First-principles data

| Compound | System | Method | Remark | Result |
|---|---|---|---|---|
| interstitial oxygen in amorphous InGaZnO4 quenched at 270 K/ps | at a site where it rests at charge 0 as a peroxide ion, with O bonded to In at 2.18 Å, In at 2.21 Å, and O bonded to In at 2.11 Å, Fermi level at the conduction band minimum, against ½O2 | r²SCAN | a learned potential made the glass; not checked against measurements, and a related check on crystals missed; a single hole may be bound too weakly; one site in one model | formation energy in charge state -1 0.33 eV |
| Ru(0001) with adsorbed CH3C(C)C(CC)CHCHCC | - | optB88-vdW//rev-vdW-DF2 | the same calculation in rev-vdW-DF2 missed its lab check | formation energy referenced to gas-phase CH4 and H2 10.66 eV |
| atomic H on H-precovered Rh(111) (10.2 H/nm²) | slab cell with a surface area of 1.57 nm² | rev-vdW-DF2 | this method missed its lab check on clean surfaces | ΔEf (vs. H2(g)) -0.48 eV |
| CCH2CH2C on O-precovered Ir(111) (5.8 O/nm²) | slab cell with a surface area of 1.03 nm² | r2SCAN+rVV10//rev-vdW-DF2 | the same calculation in rev-vdW-DF2 missed its lab check on clean surfaces | formation energy referenced to gas-phase CH4 and H2 3.73 eV; change in adsorption energy relative to the clean surface (positive = weaker binding) 0.81 eV |
| CN on O-precovered Mo(110) (10.7 O/nm²) | slab cell with a surface area of 1.12 nm² | optB88-vdW//rev-vdW-DF2 | the same calculation in rev-vdW-DF2 missed its lab check on clean surfaces; the layer has a lower arrangement that the search missed | formation energy w.r.t. CH4(g) + NH3(g) + H2(g) 1.29 eV; change in adsorption energy relative to the clean surface (positive = weaker binding) 0.86 eV |
| Co(0001) with adsorbed CH3CH(CH3)NC(CH3)(O)NC(CH3)CH3 | - | optB88-vdW//rev-vdW-DF2 | the same calculation in rev-vdW-DF2 missed its lab check | ΔE_form (ref. CH4(g), NH3(g), H2O(g), H2(g)) 6.54 eV |